the gas-phase dissociation BH(AsH3) → B(AsH3) + H
functional: ωB97M-V//ωB97X-D3(BJ)
remark: not checked against measurements; a ground state's spin is unsure; a species has a lower, rearranged form; the neutral has a lower form
dissociation energy at 0 K: 3.52 eV

gas-phase Ta(OH)2 fragmentation yielding Ta(OH) and OH
functional: CCSD(T)//ωB97X-D3(BJ)
remark: not checked against measurements; a ground state's spin is unsure; spin-contaminated
dissociation energy at 0 K: 5.81 eV

vapor-phase elimination of atomic F from SnFBr2 to give SnBr2
functional: B2GP-PLYP-D3(BJ)//ωB97X-D3(BJ)
remark: not checked against measurements
dissociation energy at 0 K: 2.88 eV

vapor-phase elimination of atomic I from SiBr2I2 to give SiBr2I
functional: CCSD(T)//ωB97X-D3(BJ)
remark: not checked against measurements
dissociation energy at 0 K: 2.86 eV

gas-phase dissociation InH2(OSiMe3) → InH(OSiMe3) + H
functional: ωB97M-V//ωB97X-D3(BJ)
remark: not checked against measurements
dissociation energy at 0 K: 2.97 eV

the gas-phase dissociation WOF4 → WF4 + O
functional: ωB97M-V//ωB97X-D3(BJ)
remark: not checked against measurements
dissociation energy at 0 K: 6.87 eV

gas-phase dissociation HfEtCl → HfCl + C2H5
functional: r2SCAN-D4//ωB97X-D3(BJ)
remark: not checked against measurements; the spin-orbit correction may lower a closed shell slightly too much
dissociation energy at 0 K: 2.90 eV

vapor-phase elimination of atomic Cl from GaHCl to give GaH
functional: PBE0-D3(BJ)//ωB97X-D3(BJ)
remark: not checked against measurements
dissociation energy at 0 K: 3.01 eV

the gas-phase dissociation MoO2I → MoOI + O
functional: B2GP-PLYP-D3(BJ)//ωB97X-D3(BJ)
remark: not checked against measurements
dissociation energy at 0 K: 6.53 eV

the gas-phase dissociation TeCl(NCO) → TeCl + NCO
functional: r2SCAN-D4//ωB97X-D3(BJ)
remark: not checked against measurements
dissociation energy at 0 K: 2.39 eV

the gas-phase dissociation NbCl5(NH3) → NbCl5 + NH3
functional: r2SCAN-D4//ωB97X-D3(BJ)
remark: not checked against measurements
dissociation energy at 0 K: 1.04 eV

vapor-phase elimination of atomic F from HfOF2 to give HfOF
functional: CCSD(T)//ωB97X-D3(BJ)
remark: not checked against measurements
dissociation energy at 0 K: 6.34 eV

vapor-phase elimination of atomic Br from WBr5 to give WBr4
functional: ωB97M-V//ωB97X-D3(BJ)
remark: not checked against measurements
dissociation energy at 0 K: 1.81 eV

vapor-phase elimination of atomic Cl from SiHF2Cl to give SiHF2
functional: B2GP-PLYP-D3(BJ)//ωB97X-D3(BJ)
remark: not checked against measurements
dissociation energy at 0 K: 4.93 eV

vapor-phase elimination of atomic Br from SiFClBrI to give SiFClI
functional: ωB97M-V//ωB97X-D3(BJ)
remark: not checked against measurements
dissociation energy at 0 K: 3.90 eV

the gas-phase dissociation ZnMe2(PMe3) → ZnMe2 + PMe3
functional: ωB97M-V//ωB97X-D3(BJ)
remark: not checked against measurements
dissociation energy at 0 K: 0.26 eV

gas-phase TaF(NH2) fragmentation yielding TaF and NH2
functional: CCSD(T)//ωB97X-D3(BJ)
remark: not checked against measurements; a ground state's spin is unsure; spin-contaminated
dissociation energy at 0 K: 4.42 eV

the gas-phase dissociation SO3 → SO2 + O
functional: PBE0-D3(BJ)//ωB97X-D3(BJ)
remark: not checked against measurements
dissociation energy at 0 K: 3.56 eV

gas-phase dissociation SbEt3 → SbEt2 + C2H5
functional: B2GP-PLYP-D3(BJ)//ωB97X-D3(BJ)
remark: not checked against measurements
dissociation energy at 0 K: 2.33 eV

gas-phase dissociation B(O)Me → BMe + O
functional: CCSD(T)//ωB97X-D3(BJ)
remark: not checked against measurements
dissociation energy at 0 K: 9.14 eV

unimolecular gas-phase decomposition of Rh(NH3) to Rh + NH3
functional: r2SCAN-D4//ωB97X-D3(BJ)
remark: not checked against measurements; a ground state's spin is unsure; an atom's spin-orbit lowering may be too small
dissociation energy at 0 K: 0.78 eV

gas-phase dissociation SH(NEtMe) → SH + NEtMe
functional: PBE0-D3(BJ)//ωB97X-D3(BJ)
remark: not checked against measurements
dissociation energy at 0 K: 2.42 eV

gas-phase dissociation AlMe(iBu) → Al(iBu) + CH3
functional: CCSD(T)//ωB97X-D3(BJ)
remark: not checked against measurements
dissociation energy at 0 K: 1.89 eV

vapor-phase elimination of atomic Cl from CoCl2(OH) to give CoCl(OH)
functional: PBE0-D3(BJ)//ωB97X-D3(BJ)
remark: not checked against measurements
dissociation energy at 0 K: 2.14 eV

the gas-phase dissociation InMe(OMe)2 → In(OMe)2 + CH3
functional: ωB97M-V//ωB97X-D3(BJ)
remark: not checked against measurements
dissociation energy at 0 K: 2.65 eV

the gas-phase dissociation Hf(OEt)4 → Hf(OEt)3 + OEt
functional: B2GP-PLYP-D3(BJ)//ωB97X-D3(BJ)
remark: not checked against measurements; a structure keeps a stray imaginary mode
dissociation energy at 0 K: 5.16 eV

the gas-phase dissociation BrNO → NBr + O
functional: B2GP-PLYP-D3(BJ)//ωB97X-D3(BJ)
remark: not checked against measurements
dissociation energy at 0 K: 5.39 eV

the gas-phase dissociation MeC≡CMe → CH3CC + CH3, parent molecule: 2-butyne
functional: ωB97M-V//ωB97X-D3(BJ)
remark: not checked against measurements
dissociation energy at 0 K: 5.54 eV

vapor-phase elimination of atomic Cl from WCl(OH) to give W(OH)
functional: B2GP-PLYP-D3(BJ)//ωB97X-D3(BJ)
remark: not checked against measurements; a ground state's spin is unsure
dissociation energy at 0 K: 4.96 eV

gas-phase dissociation WO2(NMe2) → WO2 + NMe2
functional: ωB97M-V//ωB97X-D3(BJ)
remark: not checked against measurements; spin-contaminated
dissociation energy at 0 K: 4.31 eV

the gas-phase dissociation In(NMe3) → In + NMe3
functional: B2GP-PLYP-D3(BJ)//ωB97X-D3(BJ)
remark: not checked against measurements
dissociation energy at 0 K: 0.46 eV

vapor-phase elimination of atomic Br from TiOBr2 to give TiOBr
functional: CCSD(T)//ωB97X-D3(BJ)
remark: not checked against measurements; some of this molecule's thresholds have a large triples correction
dissociation energy at 0 K: 4.06 eV